Calculated properties

compound; method; remark; result; measured
cubic TiN (100)/tetragonal HgCdTe2 (001) [zincblende (100)]; r2SCAN+rVV10 with HSE06 band edges; this method failed a lab check: a barrier's change between two metals on one substrate; "Schottky barrier to the conduction band -0.442 eV; Schottky barrier to the valence band 0.874 eV"; -
rutile-type RuO2 (110)/orthorhombic Rb2PtS2 (011); r2SCAN+rVV10 with HSE06 band edges; this method failed a lab check: a barrier's change between two metals on one substrate; "Schottky barrier to the conduction band 1.86 eV; Schottky barrier to the valence band 0.546 eV"; -
Fm-3m Pd(110) on P41212 SiO2(100), fit 4; r2SCAN+rVV10 with HSE06 band edges; this method failed a lab check: a barrier's change between two metals on one substrate; "Schottky barrier to the conduction band 4.35 eV; Schottky barrier to the valence band 3.20 eV"; Pd on SiO2 (amorphous): Schottky barrier for electrons 4.2 eV (film)
orthorhombic Ni2Si (001)/rhombohedral KBrO3 (11-20); r2SCAN+rVV10 with HSE06 band edges; this method failed a lab check: a barrier's change between two metals on one substrate; "Schottky barrier to the conduction band 1.79 eV; Schottky barrier to the valence band 2.99 eV"; -
In/In2AsP (110) metal-semiconductor junction; r2SCAN with HSE06 band edges; "this method failed a lab check: a barrier's change between two contacts on one III–V crystal; this method failed a lab check: a barrier's change between two nitrides or other such compounds on Si or Ge"; "Schottky barrier to the conduction band 0.103 eV; Schottky barrier to the valence band 0.648 eV"; -
pyrite CoS2 (100)/tetragonal BaCu2O2 (001); r2SCAN+rVV10 with HSE06 band edges; this method failed a lab check: a barrier's change between two metals on one substrate; "Schottky barrier to the conduction band 1.86 eV; Schottky barrier to the valence band 0.724 eV"; -
face-centered cubic Au (111)/orthorhombic SnWO4 (100), coincidence cell 2; r2SCAN+rVV10 with HSE06 band edges; this method failed a lab check: a barrier's change between two metals on one substrate; "Schottky barrier to the conduction band 0.356 eV; Schottky barrier to the valence band 1.42 eV"; -
Pb (111)/ZrS2 monolayer; r2SCAN+rVV10 with HSE06 band edges; this method failed a lab check: a barrier's change between two contacts, against spectra; "Schottky barrier to the conduction band 0.287 eV; Schottky barrier to the valence band 1.70 eV"; -
hexagonal C (0001)/rhombohedral CaCN2 (01-12); r2SCAN+rVV10 with HSE06 band edges; this method failed a lab check: a barrier's change between two metals on one substrate; "Schottky barrier to the conduction band 4.08 eV; Schottky barrier to the valence band 0.772 eV"; -
Fm-3m TiN(100) on R-3m RbSmS2(0001); r2SCAN+rVV10 with HSE06 band edges; "this method failed a lab check: a barrier's change between two metals on one substrate; 4f levels left out"; "Schottky barrier to the conduction band 2.77 eV; Schottky barrier to the valence band 0.317 eV"; -
tetragonal Sn (101)/trigonal La2O3 (01-11), coincidence cell 2; r2SCAN+rVV10 with HSE06 band edges; this method failed a lab check: a barrier's change between two metals on one substrate; "Schottky barrier to the conduction band 1.80 eV; Schottky barrier to the valence band 3.47 eV"; -
fcc Cu (111)/α-CaF2 (111); r2SCAN+rVV10 with HSE06 band edges; this method failed a lab check: a barrier's change between two metals on one substrate; "Schottky barrier to the conduction band 3.88 eV; Schottky barrier to the valence band 5.61 eV"; -
In (101)/quartz-structured SiO2 (0001) interface; r2SCAN+rVV10 with HSE06 band edges; -; Schottky barrier to the conduction band 1.89 eV; -
tetragonal Mo2N (001)/hexagonal CdS (10-10); r2SCAN+rVV10 with HSE06 band edges; this method failed a lab check: a barrier's change between two metals on one substrate; "Schottky barrier to the conduction band -0.00886 eV; Schottky barrier to the valence band 2.20 eV"; -
Fm-3m ScSe(100) on Pnma Ca2GeO4(100), fit 2; r2SCAN+rVV10 with HSE06 band edges; this method failed a lab check: a barrier's change between two metals on one substrate; "Schottky barrier to the conduction band 0.483 eV; Schottky barrier to the valence band 4.97 eV"; -
face-centered cubic Pd (111)/palmierite-type Ba3P2O8 (0001), coincidence cell 2; r2SCAN+rVV10 with HSE06 band edges; this method failed a lab check: a barrier's change between two metals on one substrate; "Schottky barrier to the conduction band 5.35 eV; Schottky barrier to the valence band 1.71 eV"; -
Pm-3m Ti3AlC(110) on F-43m BAs(110); r2SCAN+rVV10 with HSE06 band edges; this method failed a lab check: a barrier's change between two metals on one substrate; "Schottky barrier to the conduction band 0.974 eV; Schottky barrier to the valence band 0.780 eV"; -
NbSe2/phosphorene monolayer; r2SCAN+rVV10 with HSE06 band edges; this method failed a lab check: a barrier's change between two contacts, against spectra; "Schottky barrier to the conduction band 1.32 eV; Schottky barrier to the valence band 0.201 eV"; -
Pd (111)/phosphorene monolayer; r2SCAN+rVV10 with HSE06 band edges; "the sheet didn't stay whole; this method failed a lab check: a barrier's change between two contacts, against spectra"; "Schottky barrier to the conduction band 0.489 eV; Schottky barrier to the valence band 1.03 eV"; -
cementite-type Cr3C (010)/antifluorite Be2C (111); r2SCAN+rVV10 with HSE06 band edges; this method failed a lab check: a barrier's change between two metals on one substrate; "Schottky barrier to the conduction band 0.891 eV; Schottky barrier to the valence band 1.02 eV"; -
Fm-3m Pt(100) on I4/mmm OsAl2(001); r2SCAN+rVV10 with HSE06 band edges; this method failed a lab check: a barrier's change between two metals on one substrate; "Schottky barrier to the conduction band 0.877 eV; Schottky barrier to the valence band 0.157 eV"; -
D019 Ti3Al (0001)/SiO2 (101) (P4_12_12); r2SCAN+rVV10 with HSE06 band edges; this method failed a lab check: a barrier's change between two metals on one substrate; "Schottky barrier to the conduction band 2.10 eV; Schottky barrier to the valence band 5.46 eV"; -
tetragonal Nb5Se4 (110)/rhombohedral Al2O3 (01-12), coincidence cell 2; r2SCAN+rVV10 with HSE06 band edges; this method failed a lab check: a barrier's change between two metals on one substrate; "Schottky barrier to the conduction band 3.64 eV; Schottky barrier to the valence band 4.55 eV"; -
hexagonal close-packed Lu (10-10)/cubic Si (100); r2SCAN+rVV10 with HSE06 band edges; this method failed a lab check: a barrier's change between two metals on one substrate; "Schottky barrier to the conduction band 0.436 eV; Schottky barrier to the valence band 0.680 eV"; -